## monoclinic hafnium dioxide, In_Hf-H_i, most stable geometry for each charge state
DD-r²SCAN results
remark: the pair may not be bound; not checked against measurements
transition level (0/-2) above Ev: 4.84 eV
pressure coefficient of the (0/-2) charge transition level with respect to the valence band edge: 19 meV/GPa
pressure derivative of the (0/-2) level depth below the conduction-band minimum: -11 meV/GPa

## ZnMgSe2 (P-4m2, #115), Re_Mg, alloy with an ordered atomic arrangement
HSE06 results
remark: spin-orbit coupling matters here, and is left out; less sure for a partly filled d or f shell; the host's gap may be too narrow
double donor level (+2/+1) above Ev: 0.87 eV
double donor level (+2/+1) below Ec: 2.07 eV
donor level (+1/0) above Ev: 1.69 eV
donor level (+1/0) below Ec: 1.25 eV

## added Cr atom in a-Si3N4, average of the lowest-energy sites of the cells
PBEsol on r²SCAN geometries results
remark: not checked against measurements; a learned potential made the glass; the guest binds to a flaw of the glass in some cells
triple donor level (+3/+2) above Ev: 0.50 eV
transition level (+2/0) above Ev: 1.20 eV

## 4H-silicon carbide, C_Si-Vac_Si, one Si(h) and one Si(k) site, total magnetic moment 2 μB in charge state 0 and 3 μB in charge state -1, metastable configuration for charge 0
HSE06 results
remark: may be a broken-symmetry spin state; the spin is unsure
acceptor level (0/-1) above Ev: 1.31 eV
acceptor level (0/-1) below Ec: 1.83 eV

## CH_Se in free-standing monolayer 1T-ZrSe2
HSE06 results
remark: depends on the cell's size; one charge is never the lowest in HSE06 (negative U); such values missed their lab check
donor level (+1/0) above Ev: 0.33 eV
donor level (+1/0) below Ec: 0.88 eV
ε(+1/0) vs. vacuum: -5.85 eV

## Mo-site Fe paired with a neighbouring Te vacancy in free-standing ML 2H-MoTe2
r²SCAN+rVV10 + SOC results
remark: such values missed their lab check
donor level (+1/0) above Ev: -0.07 eV
donor level (+1/0) below Ec: 1.11 eV
ε(+1/0) vs. vacuum: -5.01 eV
acceptor level (0/-1) above Ev: 0.61 eV
acceptor level (0/-1) below Ec: 0.43 eV
ε(0/-1) vs. vacuum: -4.34 eV

## Aurivillius-phase SrBi2Ta2O9 (Cmc21), Ru on Bi's site
G₀W₀@r²SCAN + r²SCAN relaxation energies results
remark: less sure for a partly filled d or f shell; the host's gap is unsure; not converged with the cell's size; not checked against measurements
acceptor level (0/-1) above Ev: 3.39 eV

## bixbyite indium sesquioxide, N_O, spin-polarized, total moment 2 μB at charge state +3 and 1 μB at charge state +2
HISS results
remark: this method missed its lab check
triple donor level (+3/+2) above Ev: 1.79 eV
triple donor level (+3/+2) below Ec: 1.75 eV

## orthorhombic Sb2Se3 (Pnma), Pd on Sb's site, on the 4c site with 5 Se neighbours at a mean 2.84 Å
DD-RSH-CAM results
remark: less sure for a partly filled d or f shell
donor level (+1/0) above Ev: 0.13 eV
donor level (+1/0) below Ec: 1.24 eV
acceptor level (0/-1) above Ev: 0.50 eV
acceptor level (0/-1) below Ec: 0.88 eV

## B-Nb2O5 (C2/c), interstitial Ag
DD-RSH-CAM results
remark: a lower state may be missing; less sure for a partly filled d or f shell; an unsure finite-size correction; this method missed its lab check
transition level (+5/+4) above Ev: 0.63 eV
transition level (+5/+4) below Ec: 4.19 eV

## zincblende zinc(II) sulfide, Fe_Zn
HSE06 results
remark: less sure for a partly filled d or f shell; the host's gap may be too narrow; this method missed its lab check
donor level (+1/0) above Ev: 0.66 eV
donor level (+1/0) below Ec: 2.71 eV
acceptor level (0/-1) above Ev: 3.21 eV
acceptor level (0/-1) below Ec: 0.16 eV
experiment: ZnS (phase not stated): defect level above the valence band 2.01 eV (for Fe, donor (0/+), substitutional on cation site), defect level above the valence band 1.75 eV (for Fe, single donor (0/+))

## zincblende gallium(III) arsenide, Os_Ga, spin-polarized, total moment 1 μB at charge state 0 and 2 μB at charge state -1
HISS results
remark: the spin is unsure; this method missed its lab check
acceptor level (0/-1) above Ev: 1.32 eV
acceptor level (0/-1) below Ec: 0.39 eV

## tungstenite (tungsten disulphide) (P63/mmc, #194), Vac_W, spin-polarized, total moment 0 μB at charge state 0 and 1 μB at charge state -1
HSE06 results
acceptor level (0/-1) above Ev: 0.23 eV
acceptor level (0/-1) below Ec: 1.28 eV

## sapphire (aluminium oxide), Ge_Al-O_i, most stable geometry for each charge state
DD-r²SCAN results
remark: not checked against measurements
transition level (-1/-3) above Ev: 7.44 eV
pressure coefficient of the (-1/-3) charge transition level with respect to the valence band edge: 45 meV/GPa
pressure derivative of the (-1/-3) level depth below the conduction-band minimum: 5 meV/GPa

## magnesia (Fm-3m, #225), Zr_Mg, spin-polarized, total moment 0 μB at charge state +2 and 1 μB at charge state +1
HSE06 results
double donor level (+2/+1) above Ev: 4.92 eV
double donor level (+2/+1) below Ec: 1.62 eV

## IGZO (P2/m, #10), Hf_In-O_i, with an ordered cation distribution, In sublattice site surrounded by 6 O at 2.19 Å on average, net spin moment 1 μB when the charge is +2 and 0 μB when it is +1
HSE06 results
double donor level (+2/+1) above Ev: 0.53 eV
double donor level (+2/+1) below Ec: 2.49 eV

## rutile magnesium fluoride, Pt_i
G₀W₀@r²SCAN + r²SCAN relaxation energies results
remark: a lower state may be missing; spin-orbit coupling matters here, and is left out; less sure for a partly filled d or f shell; an unsure finite-size correction; the host's gap may be too narrow; not converged with the cell's size; not checked against measurements
triple donor level (+3/+2) above Ev: 3.60 eV
double donor level (+2/+1) above Ev: 5.29 eV

## alpha-stannous oxide (P4/nmm, #129), vanadium replacing Sn
HSE06 results
remark: an unsure finite-size correction; less sure for a partly filled d or f shell; a charge may not be stable; this method missed its lab check
donor level (+1/0) above Ev: 0.01 eV
donor level (+1/0) below Ec: 0.32 eV

## rutile stannic oxide, Tc_Sn, spin-polarized, total moment 2 μB at charge state +1 and 3 μB at charge state 0
HSE06 results
donor level (+1/0) above Ev: 1.51 eV
donor level (+1/0) below Ec: 1.35 eV

## amorphous gallium zinc oxide (Ga:Zn = 1:1 in atomic ratio) with interstitial oxygen, averaged across sites
HSE06 results
remark: a learned potential made the glass; not checked against measurements, and a related check on crystals missed
transition level (0/-2) above Ev: 1.48 eV

## zircon-type hafnium orthosilicate, Si_Hf, spin-polarized, total moment 2 μB at charge state +2 and 1 μB at charge state +1
r2SCAN results
remark: the same atoms are lower as another defect; one charge would lose its carrier to a band; this method missed its lab check
double donor level (+2/+1) above Ev: -0.31 eV
double donor level (+2/+1) below Ec: 6.30 eV

## AlInP2 (P-4m2, #115), Ru_i
G₀W₀@r²SCAN + r²SCAN relaxation energies results
remark: a lower state may be missing; less sure for a partly filled d or f shell; a charge may not be stable; not converged with the cell's size; not checked against measurements
double acceptor level (-1/-2) above Ev: 2.17 eV

## LiNbO3-type lithium tantalate, Ca_Ta
HSE06 results
remark: the host's gap is unsure
transition level (+1/-3) above Ev: 1.60 eV
transition level (+1/-3) below Ec: 3.83 eV

## bixbyite yttrium(III) oxide, O_i, spin-polarized, total moment 1 μB at charge state -1 and 0 μB at charge state -2
DD-r²SCAN results
remark: one charge is never the lowest (negative U)
double acceptor level (-1/-2) above Ev: 2.42 eV
double acceptor level (-1/-2) below Ec: 4.40 eV